Computed values

Compound & Case & Functional & Remark & Result \\
\hline
Mo-on-Mo(110) thermal ALD (Mo(C5H5)2H2 → O$_{2}$ → CH$_{3}$OH) & doses: 10 Pa for 2 s then 100 Pa for 10 s then 100 Pa for 10 s, with 5 s purges & a mean-field microkinetic model on r²SCAN+rVV10//rev-vdW-DF2 (worse than guessing on published processes) & this model missed its lab check; the model has no sink for the precursor's carbon, so any that stays limits growth; saturation is unsure, as dense layers rebuild the surface; no growth of Mo, with solid MoO2 favoured; that may be false, as this functional puts deposition too far uphill & net number of Mo atoms deposited per unit area per cycle at 300 °C 0.12 atoms/nm² \\
corundum (Al$_{2}$O$_{3}$) & substitutional C impurity at the O site (CO), charge -1, spin 1/2, about C2 symmetry, nucleus: O with 4 Al at 1.80 to 2.09 Å, 2.64 Å from the atom with the most spin, mean of 2 alike & hybrid DFT (HSE06) & - & smallest-magnitude principal value of the ¹⁷O hyperfine tensor -0.27 MHz; ¹⁷O HFC principal value A$_{ii}$ (second largest in magnitude) -0.37 MHz; ¹⁷O principal hyperfine coupling constant (largest in magnitude) -4.07 MHz; core spin-polarisation contribution to A$_{iso}$(¹⁷O) 0.56 MHz \\
wurtzite GaN doped with 33.3% Sc on the cation sites & (0001) film, +1% epitaxial strain, one Ga$_{32}$Sc$_{16}$N$_{48}$ SQS supercell & DFT-PBEsol & not checked against measurements & unit-cell parameter a 3.332 Å; unit-cell edge c 5.134 Å \\
the aqueous reaction Si(NH2)3(N(CH3)2) + H2O → CH3(NHCH3) + Si(OH)(NH2)3 & undissociated molecules at 1 mol/L in pure water, no explicit solvent & ωB97M-V/SMD//B3LYP-D4 & checked against only a few measurements & reaction Gibbs energy Δ$_{r}$G at 25 °C -68.4 kJ mol⁻¹; electronic energy of reaction -57.4 kJ mol⁻¹ \\
the gas-phase dissociative electron attachment e⁻ + SiCl3(OMe) → SiCl3 + OCH3⁻ & - & B2GP-PLYP-D3(BJ)//ωB97X-D3(BJ) & not checked against measurements & 0 K thermochemical limit for the reaction 3.51 eV \\
the gas-phase dissociative ionization e⁻ + 4-MeOC6H4NH2 → C6H6N (SMILES Nc1cc[c]cc1) + OCH3⁺ (rearranged) + 2 e⁻ & parent molecule: 4-methoxyaniline & B2GP-PLYP-D3(BJ)//ωB97X-D3(BJ) & this method's mean absolute error is over its lab check's limit & 0 K thermochemical limit for the reaction 11.47 eV \\
gas-phase dissociative electron attachment e⁻ + TiCl3(NEtMe) → TiCl3 + NEtMe⁻ & - & ωB97M-V//ωB97X-D3(BJ) & not checked against measurements & 0 K thermochemical limit for the reaction 2.33 eV \\
near-interface Si vacancy in HfO$_{2}$/Si(001) & in Si, d = 1.7 Å from interface 1 (top Si(001) face/HfO$_{2}$), site CN = 4 (Si) & DFT (r2SCAN) & one site in one model; one charge is only metastable; includes a wider rearrangement of the stack; not converged with the cell's size; the same calculation in HSE06 missed its lab check & trap energy E$_{T}$ − E$_{V}$ for the +2/+1 transition, referenced to the Si valence band -0.04 eV; trap energy E$_{T}$ − E$_{V}$ for the +1/0 transition, referenced to the Si valence band 0.78 eV \\
amorphous InGaO_x (In/Ga = 1/5) & Ga atom (bonded to 4 O; 2.75 Å from the defect) at an O vacancy (charge +2; the missing O was bonded to 4 Ga; nearest metals Ga at 2.2 Å, Ga at 2.2 Å, Ga at 2.5 Å, Ga at 2.7 Å and Ga at 3.5 Å) & DFT (r2SCAN) & such values missed their lab check; a learned potential made the glass & nuclear quadrupole coupling constant C_Q of ⁷¹Ga 18.2 MHz; EFG tensor asymmetry 0.25 \\
substrate-free ZrO$_{2}$ film with a thickness of 8 cation layers, cut parallel to the (011) plane of the polar Pca21 crystal & c as polar axis, positive polar surface functionalized with NH$_{2}$⁻ and negative one with H⁺, areal density 1 per 38 Å² each & r²SCAN+rVV10 & not checked against measurements & percentage change from bulk in the separation of cation layers 7 and 8 (labelled from the positively polarised face) -9.8 % \\
a-SiO$_{2}$ in the dried state (surface concentration of free OH: 1.4/nm²) with Si sites that are strained and exposed & reaction Mo(CO)6 → Mo(CO)5* + CO, surface cell area 1.45 nm², p = 10 Pa & transition-state theory on HSE06-D3(BJ)//r²SCAN+rVV10 & r2SCAN+rVV10 missed its lab check on sticking probabilities; one patch of a glass that a learned potential made; the slab has a lower form & log₁₀ of the net reaction rate per surface site (s⁻¹) at 150 °C, side reactions ignored -7.1; log₁₀ of the net reaction rate per surface site (s⁻¹) at 250 °C, side reactions ignored -5.7; log₁₀ of the net reaction rate per surface site (s⁻¹) at 350 °C, side reactions ignored -4.8; log₁₀ of the net reaction rate per surface site (s⁻¹) at 450 °C, side reactions ignored -4.1 \\
CdI2-type HfS$_{2}$ & substitutional Sn impurity at the Hf site (SnHf) & hybrid DFT (HSE06) & - & max. stable charge state q 0.00 e; minimum stable charge q$_{min}$ -1 e \\